Sc3P2S [Immm] by r²SCAN → electrical resistivity due to phonon scattering at room temperature in the direction of highest conductivity, calculated with r²SCAN 13.35 uOhm cm